B3LYP-D4/C-PCM run on the aqueous cleavage of the Si-N bond of Si(NH2)2-NH in the ring Si(NH2)2NH(SiH2NH)2 (a cluster model of silicon nitride) by HF2⁻, 3 further explicit waters, etchant at 1 mol/L, associative path (remark: this method missed its lab check; ωB97M-V's Si-N barriers are far below those from measured etch rates) finished: Gibbs free energy rise ΔG (25 °C, between the two barrier-defining points of ωB97M-V) = 54.2 kJ/mol
r2SCAN with semicore states run on amorphous InGaZnO4 of low density (5.24 g/cm³), O atom (bonded to 1 In, 1 Ga and 1 Zn at 1.86 to 2.21 Å), defect-free, quenched sample 5 (remark: such values missed their lab check; a learned potential made the glass) finished: C_Q(¹⁷O) = 5.29 MHz
PBEsol + Boltzmann transport run on CsCl-type RhMg (remark: the same calculation in r2SCAN missed its lab check) finished: phonon contribution to the electrical resistivity at 295 K = 4.97 μΩ cm, phonon contribution to the electrical resistivity at 373 K = 6.43 μΩ cm, phonon contribution to the electrical resistivity at 673 K = 11.9 μΩ cm
HSE06 + Boltzmann transport with a constant mean free path run on Pd2Al (Pnma), r2SCAN structure, axes b < a < c (remark: the same calculation in r2SCAN missed its lab check; the mean Hall coefficient's sign depends on the scattering that is assumed) finished: initial slope dρ_H/dB of the ordinary Hall resistivity for B ∥ a at 295 K (negative if electron-like) = 0.730 ×10⁻¹⁰ m³/C, initial slope dρ_H/dB of the ordinary Hall resistivity for B ∥ b at 295 K (negative if electron-like) = -2.01 ×10⁻¹⁰ m³/C, 295 K low-field ordinary Hall coefficient (B along c, electrons negative, holes positive) = -0.667 ×10⁻¹⁰ m³/C, directional mean of the ordinary Hall coefficient for ω_cτ ≪ 1 at 295 K (R_H < 0 for electrons) = -0.648 ×10⁻¹⁰ m³/C
PBEsol ΔSCF on r2SCAN+rVV10 geometries run on bare Mo(110) slab, surface Mo atom (bonded to 10 Mo, and to 2 Cl of the adsorbate; 0.1 Å above the adsorbate-free surface's top heavy atom) beside the adsorbed product of the step MoCl4* → MoCl3* + Cl* (earlier: MoCl5 dissociates at its bond to Cl), coverage 0.89 per nm² (remark: its lab check passed, but had no case like this; the product may have lower forms) finished: Mo 3d5/2 core-electron binding energy (CEBE) from E_F on a scale anchored to one measured line = 227.85 eV, Mo 3d5/2 relative binding energy (substrate line set to zero) = -0.05 eV
HSE run on Σ25 (430)[001] symmetric tilt grain boundary in diamond-cubic Ge (remark: not checked against measurements; may depend on the cell's size) finished: ideal work of separation = 1.76 J m⁻²
r2SCAN ΔSCF on r2SCAN+rVV10 geometries run on dried a-SiO₂ with strained, exposed Si atoms and 1.4 free OH groups per nm², surface O atom (bonded to Si, and to Hf of the adsorbate; 0.2 Å below the adsorbate-free surface's top heavy atom; one of 2 alike) beside reacted HfF4 (split into F2Hf (on O) and 2 × F (on Si)), coverage 0.69 per nm² (remark: its lab check passed, but had no case like this; one small patch, and a learned potential made the glass; the surface is metastable, as it has a lower form; other products may be lower) finished: O 1s XPS binding energy referred to the vacuum level of the surface before adsorption and calibrated to a single measured peak = 537.17 eV, O 1s relative binding energy (substrate line set to zero) = -0.99 eV, initial-state component of the O 1s binding energy shift with respect to the substrate line = -0.69 eV, screening component of the substrate-referenced oxygen 1s binding-energy shift = -0.30 eV
r²SCAN run on Al₃Ti (I4/mmm), copper-on-titanium substitution (Cu_{Ti}) (remark: not checked against measurements) finished: Cu impurity formation energy, referenced to bulk Cu and bulk Ti = 2.15 eV
r2SCAN+rVV10 run on Cu(111) (clean surface), reaction Hf(NMe2)4 → Hf(NMe2)3* + NMe2* (Hf(NMe2)4 = tetrakis(dimethylamido)hafnium) at a full inhibitor layer of 3-hexyne (bound by hexyne → C6H9* + ½ H2; 2.7 per nm²), 1.48 nm² cell (remark: an unconfirmed saddle) finished: Bader charge of the reacting Hf atom at the transition state = 2.37 e, Bader charge of the reacting N atom at the transition state = -1.07 e
rev-vdW-DF2 run on atomic nitrogen on Ru(0001) precovered with a monolayer of H at fcc hollow sites, coverage 0.99 per nm² (remark: at best metastable, as a reacted form is lower in r2SCAN+rVV10; a bond of the surface opens) finished: minimum N-Ru distance between adsorbate N and surface Ru = 1.95 Å
GGA-PBEsol run on perovskite-phase LaScO₃, (001) film at -1% biaxial strain, space group P21/m (remark: not checked against measurements) finished: min. optical phonon freq. at Γ (20 atoms/cell, no NAC) = 91 cm-1, highest Γ-point optical phonon frequency (20-atom cell, without LO-TO splitting) = 672 cm-1
ωB97M-V//r2SCAN+rVV10 run on a-HfF₄, reaction Hf* + F* + H(Me2amd)(g) → Hf(Me2amd)* + HF(g) (Me2amd = N,N'-dimethylacetamidinate) at a top Hf atom (originally bonded to 6 F), 1.39 nm² cell (remark: not checked against measurements; one site of one small amorphous model) finished: ΔE of ligand uptake = -0.59 eV
r²SCAN run on fcc Ir Σ17 [11̄0](334) symmetric tilt GB finished: largest interstitial void radius, measured to the nearest nucleus = 2.22 Å
ωB97X-D3(BJ) run on first-order saddle point along the gas-phase silylation pathway from TaCl₅ + SiH₂Cl₂ to Ta(SiHCl₂)Cl₄ + HCl, singlet path finished: modulus of the imaginary frequency ω‡ = 350 cm-1, net Hirshfeld charge on the first reactant moiety = 0.03 e
ωB97X-D3(BJ) run on gaseous GaMe2(NSi2H6), name: (disilylamido)dimethylgallium finished: gallium–carbon distance (centre to ligand) = 1.957 Å, distance between Ga and N = 1.863 Å, ∠C–Ga–C = 128 degrees, minimum C-Ga-N angle = 114 degrees, largest ∠C–Ga–N = 118 degrees
HSE run on α-Al2O3 (R-3c), interstitial Rh, net spin 0 μB at charge +3 and 1 μB at charge +2, in a metastable form at charge +3 finished: generalised configuration coordinate offset ΔQ between the +3 and +2 charge states = 1.47 amu^½ Å, peak atomic displacement for the +3/+2 charge-state pair = 0.18 Å
GGA-PBEsol run on Mn on the Rh site at the coincidence interface between RhAl(110) and O-terminated α-quartz SiO₂(0001), one solute atom per 1.25 nm², matched at 10:6 surface cells, rotated by 0°, SiO2 strained by 0.9% and -1.1% (remark: the same calculation in r2SCAN missed its lab check; an idealized interface, with no sites tried inside the SiO2; the partner has distorted; the conductor would break within itself first; the fracture surfaces are metastable; the bare oxygen-rich face may have a lower form) finished: Rice-Wang change in work of separation per solute atom, solute on the RhAl fracture surface (negative if embrittling) = 0.62 eV
TASK run on Al on Ga's site near the interface of amorphous Al2O3 on amorphous InGa3Zn2O8, 0.3 Å into the amorphous InGa3Zn2O8 from interface 1 (remark: one site in one model; shallow levels aren't counted) finished: thermodynamically stable charge state for all Fermi levels in the gap of amorphous InGa₃Zn₂O₈ = 0.00 e
rev-vdW-DF2//PBE0-D3(BJ) run on gas-phase reaction AlH(CH3)Cl → Al(CH3) + HCl (remark: the same calculation in ωB97M-V missed its lab check on main-group barriers; the saddle lies below the separated products) finished: ΔH‡_298 (single step) = 251.5 kJ/mol
HSE06 (partly with r2SCAN force constants) + T-matrix and Boltzmann transport run on zinc-blende Ge₀.₅Si₀.₅ (F4̄3m), zinc-on-germanium substitution (Zn_{Ge}), ordered model, charge -2, no free-carrier scattering, 1e20 defects/cm³ (remark: the same calculation in r2SCAN missed its lab check on dopants that give free carriers; the real, disordered material conducts heat much less well) finished: mean defect scattering rate of 0.5 THz phonons = 0.0065 ns⁻¹, mean defect scattering rate of 1 THz phonons = 0.10 ns⁻¹, mean defect scattering rate of 1.5 THz phonons = 0.56 ns⁻¹, mean defect scattering rate of 2 THz phonons = 2.6 ns⁻¹, mean defect scattering rate of 3 THz phonons = 52 ns⁻¹, mean defect scattering rate of 4 THz phonons = 36 ns⁻¹
GGA-PBEsol run on O diffusion along the Σ3(111)[11̄0] symmetric tilt GB in fcc Al (remark: the same calculation in r2SCAN missed its lab check) finished: energy difference between substitutional O and the most stable state of O there = 0.72 eV, interstitial O energy relative to the most stable O site there = 0.00 eV
r2SCAN+rVV10 run on free-standing (001) slab of tetragonal (P42/nmc) ZrO₂ with 3 cation layers, indexed on a 3.6 × 3.6 × 5.2 Å cell, bare (remark: not checked against measurements) finished: mean bond length in cation plane 1 from each surface, averaged over both sides = 2.044 Å, mean bond length in cation plane 2 from each surface, averaged over both sides = 2.080 Å
r2SCAN+rVV10 run on Se_S in free-standing monolayer 1T-HfS₂ (remark: not checked against measurements) finished: formation energy of the neutral defect relative to solid Se and α-S = 0.41 eV
DD-RSH-CAM run on t-HfO₂, aluminum interstitial defect (Alᵢ) (remark: this charge state isn't settled) finished: nearest-neighbour distance d_NN of Al (neighbour: O), charge +3 = 1.84 Å, nearest-neighbour distance d_NN of Al (neighbour: O), charge +2 = 1.82 Å, nearest-neighbour distance d_NN of Al (neighbour: O), charge +1 = 1.82 Å